First-principles data

| crystal | symmetry | method | remark | energy relative to the composition-weighted average of HfS₂ and HfSe₂ in their P3̄m1 forms [meV/atom] |
|---|---|---|---|---|
| Hf₄SeS₇ | P3m1, trigonal | DFT (LDA) | doubtful: it includes the strain energy of another functional's geometry | 1.447 |